Simulation summary

With ωB97M-V/C-PCM//B3LYP-D4, we obtain for the aqueous cleavage of the In-N bond of InF2(H2O)-NHIn(OH)2(H2O) (a cluster model of InN) by OH⁻ (3 further explicit waters, etchant at 1 mol/L, hydrolysis) (remark: this method missed its lab check; the metal has fewer neighbors than in many solids, so may react far more easily than its film; the metal may hold too few waters; ωB97M-V's barriers on metals are below measured ones; forms with a further bridge, which can be much lower, were left out) a Gibbs energy of activation at 25 °C taken as the largest increase from the reactants or any preceding minimum of 53.5 kJ/mol and a log₁₀(k$_{TST}$/s⁻¹) per bond (25 °C, [etchant] = 1 M) of 3.4.
With HSE06 hybrid DFT, we obtain for the Ga-vacancy pair (Ga$_{Hf}$–V$_{O}$) in ordered Hf$_{0.5}$Zr$_{0.5}$O$_2$ in Pc, no. 7 (polar orthorhombic phase, Hf and Zr in alternate (001) planes, charge -2, spin 1/2, on the O site with 2 Hf and 1 Zr at a mean 2.11 Å, about C1 symmetry, nucleus: O with 2 Zr at 2.10 to 2.15 Å and 1 Hf at 2.14 Å, 4.08 Å from the atom with the most spin) an isotropic ¹⁷O HFCC of -13.3 MHz, a uniaxial hyperfine constant b of the oxygen-17 nucleus (A∥ = a + 2b) of -1.74 MHz, a ¹⁷O quadrupole coupling constant of -1.26 MHz, an asymmetry parameter η of 0.65, a local spin population from Voronoi analysis of 0.014 electrons and a net s-electron spin within the atom's projector augmented-wave sphere of 0.001 electrons.
With r2SCAN with half a core hole, we obtain for an O atom (of a hydroxyl; neighbours Ga at 1.97 Å (which has 5 O), Ga at 1.97 Å (5 O); H at 0.974 Å; 0.97 Å from the defect) at interstitial H (charge +1; as a hydroxyl; nearest metals Ga at 2.4 Å, Ga at 2.5 Å, Ga at 2.9 Å, Ga at 2.9 Å and In at 3.4 Å) in amorphous phase of In-Ga-Zn-O with 2:3:1 cation stoichiometry (convolved with a 1 eV broadening function, energies calibrated on the observed peak of ZnO) (remark: not checked against measurements; a learned potential made the glass) an O K-edge absorption intensity at the top of peak 1 of 2 (as a cross section) of 1.04 Mb and a maximum cross-section σ$_{max}$ of O K-edge absorption peak 2 of 2 of 1.04 Mb.
With DFT (PBEsol), we obtain for wz-GaN:Zn,Zr with 8.33% Zn and 8.33% Zr as percentages of all cation sites ((0001) film, +2% biaxial strain, one Ga$_{40}$Zn$_4$Zr$_4$N$_{48}$ SQS) (remark: not checked against measurements) a longitudinal bulk acoustic wave velocity along the c axis, open circuit of 7.13 km s⁻¹.
With r2SCAN meta-GGA, we obtain for a free-standing 1.17 nm thick (111) film of HfN in Fm-3m (9 atomic layers, both faces Hf-terminated, 300 K, current along [1-21]) (remark: not checked against measurements; magnetic here, unlike the bulk, perhaps spuriously; functionals differ widely on its moments) a ballistic conductance per width G/W at -0.2 eV relative to the Fermi level of 8.54 G₀/nm, a ballistic conductance per width G/W at -0.1 eV relative to the Fermi level of 8.40 G₀/nm, a ballistic conductance per width G/W at +0.1 eV relative to the Fermi level of 8.51 G₀/nm and a ballistic conductance per width G/W at +0.2 eV relative to the Fermi level of 9.69 G₀/nm.
Calculations on an O atom (bonded to 3 In and 1 Ga; 3.45 Å from the defect) at an O vacancy holding one H (charge -1; as H on metal; the missing O was bonded to 1 In, 2 Ga and 1 Zn; nearest metals Zn at 1.9 Å, Ga at 1.9 Å, In at 2.5 Å, Ga at 2.9 Å and Ga at 3.1 Å) in glassy InGaZnO$_4$ with r2SCAN meta-GGA (remark: such values missed their lab check; a learned potential made the glass; it may ionize in a larger cell; metals trap two of the electrons, and in HSE06 such forms are almost never as stable as charge +1; includes a lasting rearrangement of the glass; the sign means little, as η is near 1) yield a NQCC C_Q for ¹⁷O of 2.84 MHz and an electric field gradient asymmetry parameter of 0.95.
With harmonic transition-state theory on RPBE//rev-vdW-DF2, we obtain for SiCl$_4$* → SiCl$_3$* + Cl* on NiSi(111), Ni/Si termination, 1.9 OCH(CH3)CH2NMe2 per nm² precoverage (1.54 nm² cell, dmap: 1-dimethylamino-2-propoxide) (remark: the layer has a lower arrangement that the search missed; DFT didn't follow the whole path; may be too fast, as any rise to the separated fragments isn't counted; the reactant is unbound in this method, so this means little) a log10 of the forward rate coefficient in s⁻¹ at 200 °C of -2.7, a log10 of the forward rate coefficient in s⁻¹ at 300 °C of -0.1 and a log10 of the forward rate coefficient in s⁻¹ at 400 °C of 1.8.
Calculations on Se-doped Cu(111)/bcc Ta(110) coincidence interface (solute coverage 1 atom per 0.78 nm², 14:10 coincidence cell, 10.2° rotation, Ta strained 3.1% and -2.7%) with DFT (PBEsol) (remark: not checked against measurements; an idealized interface, with no sites tried inside the Ta) yield an energy change on moving the solute from a substitutional site in bulk Cu to the most stable segregation site of -0.75 eV.
With r2SCAN+rVV10, we obtain for Bi on As's site in In3AlAs4 in P-43m (an ordered alloy) a QTAIM charge of the Bi atom with the defect in the 0 charge state of -0.79 e.
With RPBE on r2SCAN+rVV10 geometries, we obtain for a shorted capacitor of tetragonal (P4mm) PbTiO3 (001) between Pt(001) electrodes (17 cation planes thick, ending in PbO, fcc Pt strained to fit the film, abrupt single-domain model, with Ba in place of all the outermost cations at its top interface, polarized away from the top interface) (remark: the same calculation in HSE06 missed its lab check) an n-type Schottky barrier with polarisation pointing away from the interface of 1.34 eV, an electron Schottky barrier height with polarization pointing toward the interface of 0.77 eV, a depth of the valence-band maximum below the electrode Fermi level (P away from the interface) of 0.43 eV and a hole SBH at the interface on the head side of the polarization vector of 0.99 eV.
Calculations on a perovskite CaTiO$_3$/CaZrO$_3$ (111) superlattice (layers 3 and 1 cation planes thick, unstressed P21/c cell, pseudo-cubic axes ordered a ≤ b ≤ c, one domain at 0 K, strain held fixed) with r2SCAN+rVV10 with PBEsol's Born charges and ε∞ (remark: this method missed its lab check; r2SCAN+rVV10 overestimates undoped CaTiO3's permittivity) yield a smallest principal component of the static permittivity tensor of 111, a middle eigenvalue of the static dielectric tensor of 137 and a largest eigenvalue of the static dielectric tensor of 159.
With HISS, we obtain for a •C≡Si_3 centre near the polar-face 4H-SiC/SiO$_2$ interface (0.8 Å into the 4H-SiC from interface 2, the C face, (000-1), of 4H-SiC against SiO2, total charge +1, reaction: among the atoms of C-H + H in a bond of the channel, a step that breaks C-H and Si-H and forms C-H and C-Si) (remark: one path at one site in one model; a more direct path may be much lower; the products have a lower arrangement; the same calculation in HSE06 missed its lab check) a backward barrier of 0.91 eV.
Calculations on initially clean GaAs(110) after adsorption of 1.5 F atoms per nm² (surface unit cell of 1.35 nm²) with HSE06//r2SCAN+rVV10 (remark: a rebuilt layer, which a real surface needn't reach; r2SCAN+rVV10 missed its lab check on level shifts) yield an E$_{VBM}$ − E$_{vac}$ for the upper half of the slab of -5.65 eV and a local LUMO energy in the slab's upper half (vacuum level as zero) of -4.16 eV.
Calculations on the Al-S pair (Al$_{Si}$–S$_{O}$) in alpha-quartz silica (minimum-energy configuration at every charge state) with DD-r2SCAN (remark: not checked against measurements) yield a lowest eigenvalue of the elastic dipole tensor in charge state -1, with the Fermi level at the VBM (positive for lattice expansion) of 3.0 eV, an intermediate principal value of the force dipole tensor (elastic dipole, positive for dilation of the crystal) in the -1 charge state, E$_F$ at the valence band top of 5.3 eV and a most positive principal value of the elastic dipole tensor for charge state -1, Fermi level pinned at the VBM (positive for an expansive defect) of 12.5 eV.
Calculations on NaCl-type CaO with 8 Zn substituted for Ca per 16 formula units (disorder modeled by one quasirandom supercell at zero stress) with DFT (PBEsol) (remark: not checked against measurements) yield a ΔE vs. 0.5 rocksalt CaO + 0.5 wurtzite ZnO of 191.7 meV per formula unit.
Calculations on the reaction SiHCl$_3$* → SiCl$_3$* + H* on Ru/Si-terminated CsCl-type RuSi(110) precovered with 12.3 O per nm² (0.97 nm² surface supercell) with rev-vdW-DF2 (remark: this method missed its lab check on clean surfaces' barriers; the layer has a lower arrangement that the search missed; the barrier may be too high, as the path starts above the reactants' lowest state; the surface itself rearranges; counts from the reactant's rearranged layer; the top may be too high, as its layer is in a higher form than the reactant's; the search may have missed a lower arrangement of the layer; may include a further rebuilding of the surface) yield a saddle-point energy with respect to the gaseous reactant of 1.26 eV.
Calculations on an As vacancy near the interface of pseudomorphic In0.5Ga0.5As on InP(001) (3.7 Å into the In0.5Ga0.5As from interface 1, at a site bonded to 2 Ga + 2 In) with HSE06 hybrid DFT (remark: one site in one model) yield a total spin magnetisation in charge state 0 of 1 μ_B, a shortest In-In distance across the vacancy in charge state 0 of 3.02 Å and a largest local magnetic moment by Hirshfeld analysis, on Ga, charge state 0 of 0.33 μ_B.
With RPBE//rev-vdW-DF2, we obtain for the reaction Ru(Me-amd)2(CO)2* → Ru(Me-amd)2(CO)* + CO* on Ru(0001) precovered with 4.4 C2H5 per nm² (1.59 nm² cell, Me-amd: N,N'-dimethylacetamidinate) (remark: the barrier may be too high, as the path starts above the reactants' lowest state; the layer rearranges into a higher form than its reference, and a lower one may exist; the search may have missed a lower arrangement of the layer) a saddle-point energy with respect to the gaseous reactant of 3.16 eV.
Calculations on a Mo atom occupying a Hf lattice site (Mo$_{Hf}$) in CdI2-type hafnium disulfide with DD-RSH-CAM yield a q$_{min}$ (lowest stable charge state) of -1 e.
Calculations on an O atom (bonded to 3 In; to 4 In without the defect; 3.29 Å from the defect) at an O vacancy (charge +2; the missing O was bonded to 2 In and 1 Zn; nearest metals In at 2.4 Å, Zn at 2.5 Å, In at 2.6 Å, In at 3.3 Å and In at 3.6 Å) in amorphous phase of In-Ga-Zn-O with 10:1:1 cation stoichiometry with HSE06 on r2SCAN geometries (remark: such values missed their lab check; a learned potential made the glass; the structure isn't a minimum in HSE06; includes a lasting rearrangement of the glass) yield a NQCC C_Q for ¹⁷O of 5.72 MHz.
Calculations on the aqueous cleavage of the Si-F bond of Si(SiH3)3-F (a cluster model of silicon after a halogen's etch) by acid hydrolysis with H3O⁺ (4 further explicit waters, etchant at 1 mol/L, associative path) with PBE0-D3(BJ)/SMD//B3LYP-D4 (remark: this method missed its lab check; probably too high, as the hydronium must stay beside the bond) yield a relative Gibbs energy of the pre-reactive complex (25 °C, separated reactants as zero) of 29.4 kJ/mol, a ΔG of the adduct intermediate with respect to the separate reactants at 25 °C of 72.3 kJ/mol and a Gibbs free energy change from the separated reactants to the product complex at 25 °C of 36.3 kJ/mol.
With LDA on PBEsol geometries, we obtain for a random distribution of scandium vacancies in Sc$_2$Al in P6$_3$/mmc, no. 194 (c = 5.9/100 per lattice site, or 9% relative to Sc sites only) (remark: many defects may have changed form on relaxing) a g(E$_F$), electronic density of states per atom at the Fermi level of 1.1 states/(eV atom).
With r2SCAN meta-GGA, we obtain for a Ga atom (bonded to 4 O; 2.40 Å from the defect) at interstitial H (charge -1; as a hydroxyl; nearest metals Zn at 2.4 Å, Ga at 2.4 Å, Zn at 2.5 Å, Zn at 2.6 Å and Ga at 2.6 Å) in amorphous In-Ga-Zn oxide (In:Ga:Zn = 1:3:6) (remark: such values missed their lab check; a learned potential made the glass; metals trap two of the electrons, and in HSE06 such forms are almost never as stable as charge +1; includes a lasting rearrangement of the glass) a nuclear quadrupole coupling constant C_Q of ⁷¹Ga of -13.3 MHz and an electric field gradient asymmetry parameter of 0.43.
With r2SCAN on r2SCAN+rVV10 geometries, we obtain for the reaction Sr-O + H2 → Sr-H + H-O of one molecule with one Sr-O bond in amorphous SrTiO3 (at one 2.55 Å bond picked for a low transition state, with the attacked Sr bonded to 8 O, and the leaving O to 2 Ti and 2 Sr at angles of 99°, 118° and 155° to the bond) (remark: the same calculation in r2SCAN+rVV10 missed its lab check on reaction energies; a learned potential made the glass; other bonds change too; the search is unsure in glasses with a metal; reducing the cations instead may be far more favourable; the attacked bond doesn't fully break) an energy change on reaction, starting from the free gas and the gas-free glass (negative when favoured) of 0.38 eV.